* AsH3 adsorbed on bare Si(100), with buckled dimers (p(2×2)), coverage 0.85 per nm², reacted: split into AsH2 (on Si) and H (on Si), 1 As-H bond opened: HSE06-D3//r2SCAN+rVV10 (remark: the same calculation in r2SCAN+rVV10 missed its lab check; other products may be lower) ΔE_ads, reactive, from the gas phase (exothermic < 0) -2.27 eV
* amorphous InGaZnO4, O atom (neighbours Ga at 1.93 Å (which has 5 O), In at 2.22 Å (5 O), In at 2.27 Å (4 O), In at 2.34 Å (6 O); 2.65 Å from the defect) at an O vacancy (charge +1; the missing O was bonded to 1 In and 3 Zn; nearest metals Zn at 2.0 Å, In at 2.1 Å, Zn at 2.2 Å, Zn at 2.5 Å and Zn at 3.4 Å): HSE06 on r2SCAN geometries (remark: not checked against measurements; a learned potential made the glass; it may ionize in a larger cell; this form is never the stable one in HSE06) oxygen-17 isotropic hyperfine coupling (HFC) -95.0 MHz, ¹⁷O hyperfine tensor eigenvalue closest to zero -85.0 MHz, principal ¹⁷O hyperfine coupling constant of intermediate magnitude -85.0 MHz, ¹⁷O hyperfine coupling A_zz (largest-magnitude principal value) -115 MHz
* gas-phase reaction HfI4 + SiH(OSiH3)3 → HfHI3 + SiI(OSiH3)3, second reactant: a molecular model of a hydride; surface modeled: silica: r2SCAN-D4//ωB97X-D3(BJ) (remark: not checked against measurements) ΔH_r(T = 298 K) 107.2 kJ mol⁻¹
* C2H6 on β-Si3N4(0001) with surface coverages of 6.0 OH/nm² and 6.0 NH/nm², adsorbed without dissociation, 0.67/nm²: HSE06-D3//r2SCAN+rVV10 (remark: not checked against measurements; the surface is metastable, as it has a lower form) ΔE_ads (negative means binding) -0.26 eV